* Ca3WN3 in P63/m, (0001) surface, 7.5 Å film: r2SCAN meta-GGA (remark: doubtful) density of states within about 0.2 eV of the Fermi level 0.243 states/eV per atom
* tetragonal YRu₂GeSi(100) surface in I4mm, slab thickness = 4.2 Å: r2SCAN meta-GGA density of states within about 0.2 eV of the Fermi level 0.832 states/eV per atom
* Zn6S5Te in C2, neutral Zn vacancy (site 2 of 3), 36-atom cell, from the pure elements: optPBE-vdW (remark: doubtful: it includes the strain energy of another functional's geometry) formation energy 3.4 eV
* tetragonal ZnSe(001) surface in P4₂/mnm, slab thickness = 12.0 Å: r2SCAN+D3(BJ) surface energy 0.6 J/m²; vs measured: ZnSe (F-43m): surface energy = 0.6 J/m² ((110) face, fracture energy, fracture experiments)
* NiPo in P63/mmc, neutral Po interstitial, 32-atom cell: r2SCAN+rVV10 density of states within about 0.4 eV of the Fermi level 0.627 states/eV per atom
* monoclinic TaTe₄ in C2/c, erbium atom occupying a tantalum lattice site, 1/6 substitution: HSE06 hybrid DFT net spin moment of the cell 3 μB, largest spin moment on one atom 2.972 μB
* orthorhombic Rh₂Pt in Pnma, neutral vacancy on the platinum sublattice, supercell of 24 atoms: r2SCAN+SOC density of states within about 0.4 eV of the Fermi level 1.459 states/eV per atom
* U3Ru2RhSn3 in P-6: PET-OMat-S (machine-learned potential) transverse speed of sound in a polycrystal 1.700 km/s, elastic Debye temperature 207.1 K
* trigonal CdZn₅S₂Se₄ in P3m1, neutral cadmium on the zinc site (site 4 of 5), supercell of 36 atoms: HSE06 hybrid DFT mean outward shift of the defect site's first shell of neighbours 0.147 Å, largest shift of a host atom 0.154 Å
* LaIr2PdAl4 in R-3m, Cd substituting for Al (13-fold site), 1 in 16: r2SCAN meta-GGA lattice constant a 4.259 Å, lattice constant c 27.24 Å, mean distance from the doped site to its 13 nearest neighbours 2.848 Å, change in volume per atom 1.047 %
* tetragonal MgRh₂Zn₂(100) surface in P4/mbm, slab thickness = 13.8 Å: r2SCAN meta-GGA work function 4.3 eV
* InVO₄-I, gallium atom occupying an indium lattice site (site 2 of 2), 1/4 substitution: HSE06 hybrid DFT lattice constant a 10.09 Å, lattice constant b 9.370 Å, lattice constant c 6.975 Å, mean distance from the doped site to its 6 nearest neighbours 2.040 Å, change in volume per atom -3.807 %
* monoclinic Ti₂ZrMoSe₈ in C2/m: HSE06 hybrid DFT density of states within about 0.4 eV of the Fermi level 0.187 states/eV per atom, largest spin moment on one atom 1.761 μB
* orthorhombic AgNi₂GaF₈ in Cmmm, neutral vacancy on the fluorine sublattice (2-fold site), supercell of 24 atoms: DFT-LDA calculated gap between filled and empty levels 0.000 eV
* rhombohedral BaSr₈As₆ in R-3, neutral vacancy on the strontium sublattice (12-fold site), pure-element reservoirs, 30-atom supercell: SevenNet-0+D3(BJ) (machine-learned potential) (remark: doubtful: it relaxed to a cell whose proportions differ from the given one's by over 8%) formation energy 2.5 eV
* triclinic Zr₃Ta₄C₇ in P1, neutral vacancy on the carbon sublattice (site 3 of 7), pure-element reservoirs, 42-atom supercell: DFT-LDA (remark: doubtful: it includes the strain energy of another functional's geometry) formation energy 0.6 eV